Calculated properties

Compound	Space group	Functional	Computed band gap [eV]
GaNOZn	Pmc21	G0W0 with spin-orbit coupling	2.11
barium cadmium gallium oxide BaCdGa4O8	P-31m	HSEsol	3.85